r²SCAN run on Rh (Fm-3m), free-standing 1.21 nm thick (110) film, 9 atomic layers, with 9.8 N atoms/nm² adsorbed in an ordered layer on the top face (remark: this method missed its lab check on elements' work functions; magnetic here, unlike the bulk, perhaps spuriously) finished: work function Φ averaged over both faces = 4.84 eV
PBEsol on rescaled r²SCAN geometries run on CuAl2 (I4/mcm), free-standing 1.1 nm thick (100) film, 11 atomic layers, both faces Al-terminated and cut 1.09 Å above the next Al layer, with 3.5 N atoms/nm² adsorbed in an ordered layer on the top face (remark: this method missed its lab check on elements' work functions; partly reconstructed from the ideal cut) finished: work function Φ averaged over both faces = 4.14 eV
rev-vdW-DF2 run on atomic P adlayer on Al/Ru-terminated RuAl(110), surface cell area 1.01 nm² finished: φ (coverage 13.8 nm⁻²) = 5.01 eV, average QTAIM (Bader) charge per adsorbate at 13.8 nm⁻² = -0.26 e, φ (coverage 15.8 nm⁻²) = 4.87 eV, average QTAIM (Bader) charge per adsorbate at 15.8 nm⁻² = -0.19 e
RPBE//r²SCAN+rVV10 run on I-covered Al(100) at a coverage of 6.3 I atoms/nm², starting from the clean surface, 1.27 nm² surface cell (remark: a rebuilt layer, which a real surface needn't reach; r2SCAN+rVV10 missed its lab check on level shifts) finished: electronic work function = 5.01 eV, ΔΦ relative to the unmodified surface = 0.77 eV
PBEsol on rescaled r²SCAN geometries run on Al2Au (Fm-3m), isolated 1.06 nm thick (110) slab, 5-atomic-layer-thick film (remark: this method missed its lab check on elements' work functions) finished: electron work function = 4.64 eV
rev-vdW-DF2 run on adlayer of CoCp on Co/Si-terminated CoSi2(110), surface cell area 1.62 nm² finished: φ (coverage 4.3 nm⁻²) = 4.15 eV, average QTAIM (Bader) charge per adsorbate at 4.3 nm⁻² = -0.19 e
RPBE on rescaled r²SCAN geometries run on Cu3Al (Pmmn), free-standing 0.76 nm diameter [100] nanowire, with the a axis shorter than b, 16 atoms per repeat, as Al4Cu12 (remark: this method missed its lab check on elements' work functions) finished: electron work function = 4.38 eV
RPBE on rescaled r²SCAN geometries run on WC (P-6m2), free-standing 1.28 nm thick (0001) film, 9 atomic layers, both faces W-terminated, with 6.8 H atoms/nm² adsorbed in an ordered layer on the top face (remark: this method missed its lab check on elements' work functions) finished: work function Φ averaged over both faces = 4.50 eV
r²SCAN run on TiAl3 (I4/mmm), isolated 2.97 nm thick (112) slab, D022-type, 13 atomic planes (remark: this method missed its lab check on elements' work functions; magnetic here, unlike the bulk, perhaps spuriously) finished: electron work function = 4.17 eV